First-principles data

TiMnNiAl (F-43m) / PET-OMat-S (machine-learned potential) / VRH shear modulus G 90.10 GPa / Young's modulus (Voigt–Reuss–Hill average) 231.6 GPa / C11 293.1 GPa / C12 123.3 GPa / C44 93.74 GPa / VRH Poisson's ratio 0.285